r2SCAN+D3(BJ) predicts that TaSe2 (R-3m, no. 166) (-0.8% biaxial strain in the (0001) plane) has a relative change in the (0001) interplanar spacing of 0.357 %.

r²SCAN predicts that TiAlO3 (R-3, no. 148) (+1.5% biaxial strain in the (0001) plane) has a relative change in the (0001) interplanar spacing of -1.107 %.

PBEsol gives Co2NiAg3 (P3m1, no. 156) (+2% biaxial strain in the (0001) plane) a relative change in the (0001) interplanar spacing of -1.497 %.

r²SCAN predicts that NaLaNiCuAs2 (P-6m2) (-0.8% biaxial strain in the (0001) plane) has a relative change in the (0001) interplanar spacing of 0.676 %.

r²SCAN predicts that Ti2V2C3 (R3m) (+2% biaxial strain in the (0001) plane) has a relative change in the (0001) interplanar spacing of -1.138 %.

r2SCAN+D3(BJ) gives Sn5SSe5Te4 (P3m1, no. 156) (+2% biaxial strain in the (0001) plane) a relative change in the (0001) interplanar spacing of -2.320 %.

r²SCAN gives Hf2CAs (P6_3/mmc, no. 194) (-1% biaxial strain in the (0001) plane) a relative change in the (0001) interplanar spacing of 0.680 %.

r²SCAN gives PbCdSnTe3 (P3m1, no. 156) (+3.6% biaxial strain in the (0001) plane) a relative change in the (0001) interplanar spacing of -3.875 %.